DFT results

Crystal  Case  Functional  Remark  Energy of the transition state relative to the gas-phase reactant [eV]
the reaction HCHO* → CH2* + O* on Mo(110) precovered with 12.5 CO per nm²  1.12 nm² cell  optB88-vdW//rev-vdW-DF2  the same calculation in rev-vdW-DF2 missed its lab check on clean surfaces' barriers; any barrier to entering the layer is left out  0.15
Ru(CO)5(a) → Ru(CO)4(a) + CO(a) on Ru(0001) precovered with 7.5 × 10¹⁴ NH/cm²  1.59 nm² surface supercell  r2SCAN+rVV10//rev-vdW-DF2  the same calculation in rev-vdW-DF2 missed its lab check on clean surfaces' barriers; the layer has a lower arrangement that the search missed; any barrier to entering the layer is left out  -4.90